Calculations on Mn/Ir(111) (single adatom, 3% biaxial tensile strain) with r2SCAN+rVV10 (remark: not checked against measurements; the program warned about an electronic state) yield a surface migration energy by the hopping mechanism, easiest direction of 0.221 eV. Calculations on a lone In ad-atom on Mo(211) with GGA-PBEsol (remark: the same calculation in r2SCAN+rVV10 missed its lab check on barriers) yield a surface migration energy by the hopping mechanism, easiest direction of 0.273 eV, an activation energy for adatom hopping in the second easiest direction of 1.330 eV and a surface exchange barrier of 1.648 eV. With rev-vdW-DF2, we obtain for Ti/ML-MoS₂ (single adatom) at 3% biaxial tension (remark: the same calculation in r2SCAN+rVV10 missed its lab check on barriers; assumes that the spin changes freely along the path; functionals disagree on its spin) a surface migration energy by the hopping mechanism, easiest direction of 0.798 eV. With r2SCAN+rVV10, we obtain for a lone Cr ad-atom on Mg(0001) (remark: this method missed its lab check on barriers) a surface migration energy by the hopping mechanism, easiest direction of 0.003 eV. Calculations on a single S adatom on bare NiAl(110) with r2SCAN+rVV10 (remark: this method missed its lab check on barriers) yield a surface migration energy by the hopping mechanism, easiest direction of 0.605 eV. Calculations on a single Hf adatom on monolayer MoSe₂ with GGA-PBEsol (remark: the same calculation in r2SCAN+rVV10 missed its lab check on barriers; the adatom is metastable, as it's lower once it enters or rearranges the surface; functionals disagree on its spin) yield a surface migration energy by the hopping mechanism, easiest direction of 0.536 eV. Calculations on a single Ti adatom on monolayer MoTe₂ with GGA-PBEsol (remark: the same calculation in r2SCAN+rVV10 missed its lab check on barriers; a closer site of lower spin may have been missed) yield a surface migration energy by the hopping mechanism, easiest direction of 0.585 eV. Calculations on Cr/β-Si₃N₄(0001) (single adatom, clean surface) with GGA-PBEsol (remark: the same calculation in r2SCAN+rVV10 missed its lab check on barriers; the adatom is metastable, as it's lower once it enters or rearranges the surface; it may sink or react before it hops; it lies within the top layers, so is no ordinary adatom; functionals disagree on its spin; the surface is metastable, as it has a lower form) yield a surface migration energy by the hopping mechanism, easiest direction of 1.660 eV.